Simulation summary

Compound & Space group & Case & Functional & Remark & Result \\
\hline
HfZrO4 (HZO) & Pc, no. 7 & complex formed by Sc at the Hf position and W at the Hf position (ScHf–WHf), polar orthorhombic phase, Hf and Zr in alternate (001) planes, charge 0, spin 1/2, about C1 symmetry, nucleus: O with 1 W at 2.06 Å, 2 Zr at 2.17 to 2.30 Å and 1 Hf at 2.28 Å, 2.06 Å from the atom with the most spin & HSE & - & principal ¹⁷O hyperfine value (smallest in size) 4.65 MHz; principal ¹⁷O hyperfine value (middle in size) 6.10 MHz; principal ¹⁷O hyperfine value (largest in size) -9.38 MHz; core-polarization part of the isotropic ¹⁷O hyperfine coupling 2.20 MHz \\
AlSb (aluminum antimonide) & F-43m, no. 216 & C at the Al position (CAl), net charge -1 per defect, number density 1 x 10^20/cm^3, scattering by free charge carriers excluded & r2SCAN + T-matrix and Boltzmann transport & this method missed its lab check on dopants that give free carriers & mean phonon-defect scattering rate from the mass change alone (0.5 THz) 0.0010 ns⁻¹; mean phonon-defect scattering rate from the mass change alone (1 THz) 0.019 ns⁻¹; mean phonon-defect scattering rate from the mass change alone (1.5 THz) 0.18 ns⁻¹; mean phonon-defect scattering rate from the mass change alone (2 THz) 0.98 ns⁻¹; mean phonon-defect scattering rate from the mass change alone (3 THz) 1.6 ns⁻¹ \\
amorphous InGaZnO4 with 6.9 OH/nm² & - & band of the Hf-O stretch of O bonded to Hf and two Zn (mixed with the symmetric Zn-O stretch of O bonded to Hf and two Zn; one mode per cell) at the reacting site before the step O-HfCl3* + H2O → O-HfCl2(OH)* + HCl (earlier: HfCl4 binds at O-H and loses Cl as HCl), 1.2 nm² supercell & GGA-PBEsol & one small patch, and a learned potential made the glass; other bonds also changed, which the equation doesn't show & mean length of the stretching bonds 1.934 Å \\
a-InGaZnO (In:Ga:Zn = 3:2:1) & - & O atom (neighbours In at 2.04 Å (which has 6 O), In at 2.07 Å (5 O), In at 2.12 Å (6 O); 2.58 Å from the defect) at an O vacancy (charge 0; the missing O was bonded to 3 In and 1 Ga; nearest metals Ga at 1.6 Å, In at 2.0 Å, In at 2.6 Å, In at 2.6 Å and In at 3.6 Å) & LAK on r2SCAN geometries & such values missed their lab check; a learned potential made the glass & quadrupole coupling C_Q of ¹⁷O 4.62 MHz; field-gradient asymmetry η 0.12 \\